Calculations on RbIrS2 (R-3m, no. 166) with MACE-MPA-0+D3(BJ) (machine-learned potential) yield a lowest ω_opt(Γ) (< 0 if imaginary) of 75.91 cm⁻¹. Calculations on CaInPd2 (P4/mmm) with LDA yield an electronic density of states near the Fermi level (within about 0.4 eV) of 0.345 states/eV per atom and a ΔE_mix vs. Pm-3m CaPd and Pm-3m InPd of -69.66 meV atom⁻¹.